{"compound": "bare W(110) versus hydroxylated monoclinic HfO2(-111), with 2.3 terminal OH and 2.3 bridging OH per nm²", "system": "initial uptake of tetrakis(dimethylamido)hafnium with no inhibitor, p_precursor = 10 Pa", "method": "transition-state theory on optB88-vdW//r2SCAN+rVV10 (no better than guessing on published processes)", "remark": "r2SCAN+rVV10 missed its lab check on sticking probabilities; first steps on ideal surfaces, not a film's selectivity; this approach missed its lab check on selectivity; uptake on W(110) may be too high; uptake on crystalline HfO2 may be too high", "log10 of the uptake rate on W(110) over that on crystalline HfO2 (150 °C)": 0.0, "log10 of the uptake rate on W(110) over that on crystalline HfO2 (250 °C)": 0.0, "log10 of the uptake rate on W(110) over that on crystalline HfO2 (350 °C)": 0.0}
{"compound": "gaseous MoO(acac)", "system": "name: (acetylacetonato)oxomolybdenum", "method": "r2SCAN-D4//ωB97X-D3(BJ)", "remark": "a ground state's spin is unsure", "electronic energy difference E(quartet) − E(doublet) [eV]": 0.08}
{"compound": "amorphous AlN", "system": "reaction Al-N + H2O → Al-OH + H-N of one molecule with one Al-N bond, at one 1.86 Å bond picked for a low transition state, with the attacked Al bonded to 4 N, and the leaving N to 4 Al at angles of 86°, 107° and 162° to the bond, in the product", "method": "r2SCAN+rVV10", "remark": "a learned potential made the glass; other bonds change too; the molecule falls apart with no barrier; the attacked bond doesn't fully break", "separation between the Al under attack and the departing N [Å]": 1.99, "interatomic distance from the attacked Al center to the O of the reacting molecule [Å]": 2.02, "r(O_mol···H_transferred) [Å]": 2.07, "distance between the leaving N and the transferred H [Å]": 1.05}
{"compound": "the gas-phase dissociative electron attachment e⁻ + Pb(OH)4 → Pb(OH)3 + OH⁻", "method": "B2GP-PLYP-D3(BJ)//ωB97X-D3(BJ)", "remark": "not checked against measurements", "minimum energy thermochemically required for the reaction at 0 K [eV]": 0.68}